Computed values

Compound, Space group, System, Method, Remark, Result, measured
Li₄Ca₂MgSi₂N₆, "C2/m, monoclinic", "C_N, Wyckoff site 4i, x = 0.38, y = 0, z = 0.69", r2SCAN with HSE06 band edges, -, emission bandwidth at room temperature for electron capture by a center of charge 0 0.60 eV, -
InP, -, Co_In, r2SCAN+rVV10 with HSE06 band edges, further charges may be stable, (+2/0) level relative to the valence band maximum 0.03 eV; (+2/0) level's depth below the conduction band minimum 1.38 eV; (0/−1) level relative to the valence band maximum 0.19 eV; (0/−1) level's depth below the conduction band minimum 1.22 eV, "InP (F-43m): defect level above the valence band 0.32 eV (for Co, deep acceptor), defect level above the valence band 0.3 eV (for Co, deep acceptor, approximate)"
U₂Ir₂Sn, "P4/mbm, tetragonal", "(100) facet, terminated by half a layer of Sn over Ir", DFT (r2SCAN), -, surface energy σ 1.42 J m-2, -
Y2AgAuS4, P-6m2, "(11-20) surface, ending in Y2AgAuS4 over Y2AgAuS4, from the bulk band edges", r2SCAN+rVV10, -, ionization energy 5.51 eV, -
2H-WS₂, -, Va_S, hybrid DFT (HSE06), -, (0/−1) level relative to the valence band maximum 1.18 eV; (0/−1) level's depth below the conduction band minimum 0.41 eV, -
Ruddlesden-Popper Sr₂SnO₄, "I4/mmm, tetragonal", "Li_Sr, in the growth limit that most favours this defect", r2SCAN with HSE06 band edges, -, formation energy E_f of the defect with charge +1 for a Fermi level at the top of the valence band 1.75 eV; formation energy E_f of the defect with charge 0 for a Fermi level at the top of the valence band 2.16 eV; formation energy E_f of the defect with charge -1 for a Fermi level at the top of the valence band 3.33 eV, -
2H-MoS₂, -, Ti_Mo–Va_S center, hybrid DFT (HSE06), -, total magnetic moment in charge state -1 1 μ_B; total magnetic moment in charge state -2 0 μ_B, -
ordered Ga₀.₈Al₀.₂Sb, "R3m, rhombohedral", "O_Sb, Wyckoff site 3a, (x, y, z) = (0, 0, 0.85), atomic chemical potentials minimizing the defect formation energy", r2SCAN+rVV10 with HSE06 band edges, -, formation energy E_f of the defect with charge +1 for a Fermi level at the top of the valence band 3.93 eV; formation energy E_f of the defect with charge 0 for a Fermi level at the top of the valence band 4.30 eV; formation energy E_f of the defect with charge -1 for a Fermi level at the top of the valence band 4.44 eV; formation energy E_f of the defect with charge -2 for a Fermi level at the top of the valence band 5.52 eV; formation energy E_f of the defect with charge -3 for a Fermi level at the top of the valence band 6.64 eV, -